{"compound": "SnNbTe2", "space_group": "P-6m2", "method": "r2SCAN+rVV10", "electrons per atom (filled shells, Sn 5s)": 1.8, "band centre from the Fermi level (filled shells, Sn 5s) [eV]": -6.54, "electrons per atom (filled shells, Sn 5p)": 2.2, "band centre from the Fermi level (filled shells, Sn 5p) [eV]": -2.57, "electrons per atom (filled shells, Nb 4d)": 4.4, "band centre from the Fermi level (filled shells, Nb 4d) [eV]": -2.23}
{"compound": "Sr6Au5Sb", "space_group": "Immm", "method": "DFT (r2SCAN)", "electrons per atom (filled shells, Au 5d)": 9.9, "band centre from the Fermi level (filled shells, Au 5d) [eV]": -4.50, "electrons per atom (filled shells, Sb 5s)": 1.8, "band centre from the Fermi level (filled shells, Sb 5s) [eV]": -9.15, "electrons per atom (filled shells, Sb 5p)": 4.8, "band centre from the Fermi level (filled shells, Sb 5p) [eV]": -2.04}
{"compound": "half-Heusler NbIrSn", "method": "DFT (r2SCAN)", "electrons per atom (filled shells, Nb 4d)": 4.1, "band centre from the valence band top (filled shells, Nb 4d) [eV]": -2.04, "electrons per atom (filled shells, Ir 5d)": 8.0, "band centre from the valence band top (filled shells, Ir 5d) [eV]": -2.92, "electrons per atom (filled shells, Sn 5s)": 1.3, "band centre from the valence band top (filled shells, Sn 5s) [eV]": -7.72}
{"compound": "Hf3Pt4Zn2", "space_group": "C2/m", "method": "DFT (r2SCAN)", "electrons per atom (filled shells, Hf 5d)": 3.0, "band centre from the Fermi level (filled shells, Hf 5d) [eV]": -3.28, "electrons per atom (filled shells, Pt 5d)": 9.0, "band centre from the Fermi level (filled shells, Pt 5d) [eV]": -4.00, "electrons per atom (filled shells, Zn 3d)": 10, "band centre from the Fermi level (filled shells, Zn 3d) [eV]": -7.61}
{"compound": "La2YbNbO6", "space_group": "P21/c", "method": "DFT (r2SCAN)", "electrons per atom (filled shells, Yb 4f)": 13.6, "band centre from the valence band top (filled shells, Yb 4f) [eV]": -0.30, "electrons per atom (filled shells, Nb 4d)": 2.8, "band centre from the valence band top (filled shells, Nb 4d) [eV]": -5.26, "electrons per atom (filled shells, O 2p)": 4.8, "band centre from the valence band top (filled shells, O 2p) [eV]": -5.68}
{"compound": "SrGdAuSe3", "space_group": "Cmcm", "method": "r2SCAN+rVV10", "electrons per atom (filled shells, Gd 5d)": 1.9, "electrons per atom (filled shells, Gd 4f)": 7.1, "band centre from the valence band top (filled shells, Gd 4f) [eV]": -5.09, "electrons per atom (filled shells, Au 5d)": 9.6, "band centre from the valence band top (filled shells, Au 5d) [eV]": -3.99, "electrons per atom (filled shells, Se 4p)": 4.9}
{"compound": "SrZnC", "space_group": "C2/m", "method": "DFT (r2SCAN)", "electrons per atom (filled shells, Zn 3d)": 10, "band centre from the Fermi level (filled shells, Zn 3d) [eV]": -7.37, "electrons per atom (filled shells, C 2p)": 3.3, "band centre from the Fermi level (filled shells, C 2p) [eV]": -4.29}
{"compound": "CsAg2AsO4", "space_group": "I-42m", "method": "DFT (r2SCAN)", "electrons per atom (filled shells, As 4p)": 1.2, "band centre from the valence band top (filled shells, As 4p) [eV]": -5.23, "electrons per atom (filled shells, O 2p)": 5.1, "band centre from the valence band top (filled shells, O 2p) [eV]": -3.12}
{"compound": "Hf2ZnGa", "space_group": "P4/mmm", "method": "DFT (r2SCAN)", "electrons per atom (filled shells, Hf 5d)": 3.3, "band centre from the Fermi level (filled shells, Hf 5d) [eV]": -2.07, "electrons per atom (filled shells, Zn 3d)": 9.9, "band centre from the Fermi level (filled shells, Zn 3d) [eV]": -7.46, "electrons per atom (filled shells, Ga 4s)": 1.1, "band centre from the Fermi level (filled shells, Ga 4s) [eV]": -7.11}
{"compound": "Ti4AsPN2", "space_group": "P-6m2", "method": "DFT (r2SCAN)", "electrons per atom (filled shells, P 3p)": 3.8, "band centre from the Fermi level (filled shells, P 3p) [eV]": -3.66, "electrons per atom (filled shells, N 2p)": 4.2, "band centre from the Fermi level (filled shells, N 2p) [eV]": -5.34}
{"compound": "Ca2Ru3CuGe4", "space_group": "P-4m2", "method": "DFT (r2SCAN)", "electrons per atom (filled shells, Ge 4p)": 3.1, "band centre from the Fermi level (filled shells, Ge 4p) [eV]": -3.35}
{"compound": "Pt2AuGa", "space_group": "P4/mmm", "method": "DFT (r2SCAN)", "electrons per atom (filled shells, Pt 5d)": 9.1, "band centre from the Fermi level (filled shells, Pt 5d) [eV]": -3.46, "electrons per atom (filled shells, Au 5d)": 9.7, "band centre from the Fermi level (filled shells, Au 5d) [eV]": -4.14, "electrons per atom (filled shells, Ga 4s)": 1.0, "band centre from the Fermi level (filled shells, Ga 4s) [eV]": -8.34}
{"compound": "PbBi6S10", "space_group": "R-3m", "method": "r2SCAN+rVV10", "electrons per atom (filled shells, S 3p)": 4.6, "band centre from the valence band top (filled shells, S 3p) [eV]": -2.40}
{"compound": "SrCu5As2", "space_group": "Immm", "method": "DFT (r2SCAN)", "electrons per atom (filled shells, Cu 3d)": 9.8, "band centre from the Fermi level (filled shells, Cu 3d) [eV]": -3.10, "electrons per atom (filled shells, As 4s)": 1.7, "band centre from the Fermi level (filled shells, As 4s) [eV]": -11.68, "electrons per atom (filled shells, As 4p)": 4.3, "band centre from the Fermi level (filled shells, As 4p) [eV]": -3.89}
{"compound": "La3YbCu2O8", "space_group": "P4mm", "method": "r2SCAN+U", "electrons per atom (filled shells, Yb 4f)": 13.1, "band centre from the valence band top (filled shells, Yb 4f) [eV]": -1.33, "electrons per atom (filled shells, Cu 3d)": 9.2, "band centre from the valence band top (filled shells, Cu 3d) [eV]": -3.99, "electrons per atom (filled shells, O 2p)": 4.8, "band centre from the valence band top (filled shells, O 2p) [eV]": -1.91}
{"compound": "La2Rh2Ir5", "space_group": "R-3m", "method": "DFT (r2SCAN)", "electrons per atom (filled shells, Ir 5d)": 7.9, "band centre from the Fermi level (filled shells, Ir 5d) [eV]": -2.89}
{"compound": "La6MgSi2", "space_group": "Immm", "method": "DFT (r2SCAN)", "electrons per atom (filled shells, La 5d)": 2.2, "band centre from the Fermi level (filled shells, La 5d) [eV]": -1.20, "electrons per atom (filled shells, La 4f)": 0.1, "band centre from the Fermi level (filled shells, La 4f) [eV]": -0.97, "electrons per atom (filled shells, Si 3p)": 2.9, "band centre from the Fermi level (filled shells, Si 3p) [eV]": -1.98}
{"compound": "TlCuMn2Cl6", "space_group": "C2/c", "method": "r2SCAN+U+rVV10", "electrons per atom (filled shells, Tl 6s)": 2.0, "band centre from the valence band top (filled shells, Tl 6s) [eV]": -4.28, "electrons per atom (filled shells, Tl 6p)": 0.8, "electrons per atom (filled shells, Cu 3d)": 9.8, "band centre from the valence band top (filled shells, Cu 3d) [eV]": -0.44, "electrons per atom (filled shells, Mn 3d)": 5.2}
{"compound": "CuAg4Au4", "space_group": "I4/mmm", "method": "DFT (r2SCAN)", "electrons per atom (filled shells, Cu 3d)": 9.8, "band centre from the Fermi level (filled shells, Cu 3d) [eV]": -2.32, "electrons per atom (filled shells, Ag 4d)": 9.9, "band centre from the Fermi level (filled shells, Ag 4d) [eV]": -4.73, "electrons per atom (filled shells, Au 5d)": 9.8, "band centre from the Fermi level (filled shells, Au 5d) [eV]": -4.42}
{"compound": "La2CoS", "space_group": "Cmcm", "method": "r2SCAN+rVV10", "electrons per atom (filled shells, S 3p)": 4.5, "band centre from the Fermi level (filled shells, S 3p) [eV]": -4.59}
{"compound": "Rb2LiFeAs2", "space_group": "Ibam", "method": "r2SCAN+rVV10", "electrons per atom (filled shells, As 4p)": 4.5, "band centre from the valence band top (filled shells, As 4p) [eV]": -1.93}
{"compound": "Ce(IO3)4", "space_group": "P42/n", "method": "r2SCAN+rVV10", "electrons per atom (filled shells, O 2p)": 4.8, "band centre from the valence band top (filled shells, O 2p) [eV]": -2.04}
{"compound": "La3Ir3Si2", "space_group": "Pnma", "method": "DFT (r2SCAN)", "electrons per atom (filled shells, Si 3p)": 2.8, "band centre from the Fermi level (filled shells, Si 3p) [eV]": -3.52}
{"compound": "PdCu2Ga8", "space_group": "C2/m", "method": "DFT (r2SCAN)", "electrons per atom (filled shells, Ga 4p)": 2.0, "band centre from the Fermi level (filled shells, Ga 4p) [eV]": -4.18}
{"compound": "C11H12O4", "space_group": "P-1", "method": "r2SCAN+rVV10", "electrons per atom (filled shells, C 2p)": 2.7, "band centre from the valence band top (filled shells, C 2p) [eV]": -5.33, "electrons per atom (filled shells, H 1s)": 0.7, "band centre from the valence band top (filled shells, H 1s) [eV]": -5.35, "electrons per atom (filled shells, O 2p)": 4.4, "band centre from the valence band top (filled shells, O 2p) [eV]": -4.31}
{"compound": "La2Pd5Zn", "space_group": "I4mm", "method": "DFT (r2SCAN)", "electrons per atom (filled shells, Zn 3d)": 10, "band centre from the Fermi level (filled shells, Zn 3d) [eV]": -7.46}
{"compound": "Fe13Co3", "space_group": "P4/mmm", "method": "DFT (r2SCAN)", "electrons per atom (filled shells, Fe 3d)": 6.8, "band centre from the Fermi level (filled shells, Fe 3d) [eV]": -2.41, "electrons per atom (filled shells, Co 3d)": 7.8, "band centre from the Fermi level (filled shells, Co 3d) [eV]": -2.49}
{"compound": "MoPt2Zn", "space_group": "P4/mmm", "method": "DFT (r2SCAN)", "electrons per atom (filled shells, Mo 4d)": 5.2, "band centre from the Fermi level (filled shells, Mo 4d) [eV]": -3.18, "electrons per atom (filled shells, Pt 5d)": 9.0, "band centre from the Fermi level (filled shells, Pt 5d) [eV]": -4.21, "electrons per atom (filled shells, Zn 3d)": 10, "band centre from the Fermi level (filled shells, Zn 3d) [eV]": -7.76}
{"compound": "4H-Cu", "space_group": "P63/mmc", "method": "DFT (r2SCAN)", "electrons per atom (filled shells, Cu 3d)": 9.8, "band centre from the Fermi level (filled shells, Cu 3d) [eV]": -3.02}
{"compound": "Pt2ZrIn", "space_group": "P63/mmc", "method": "DFT (r2SCAN)", "electrons per atom (filled shells, In 5p)": 2.3, "band centre from the Fermi level (filled shells, In 5p) [eV]": -3.46}
{"compound": "ordered MoSe1.5S0.5", "space_group": "P3m1", "method": "r2SCAN+rVV10", "electrons per atom (filled shells, Mo 4d)": 5.2, "band centre from the valence band top (filled shells, Mo 4d) [eV]": -3.20, "electrons per atom (filled shells, Se 4p)": 4.2, "band centre from the valence band top (filled shells, Se 4p) [eV]": -3.60, "electrons per atom (filled shells, S 3p)": 4.3, "band centre from the valence band top (filled shells, S 3p) [eV]": -3.89}
{"compound": "Y6Rh2N", "space_group": "P21/c", "method": "DFT (r2SCAN)", "electrons per atom (filled shells, Y 4d)": 1.9, "band centre from the Fermi level (filled shells, Y 4d) [eV]": -1.91, "electrons per atom (filled shells, Rh 4d)": 8.4, "band centre from the Fermi level (filled shells, Rh 4d) [eV]": -2.59, "electrons per atom (filled shells, N 2p)": 4.2, "band centre from the Fermi level (filled shells, N 2p) [eV]": -3.73}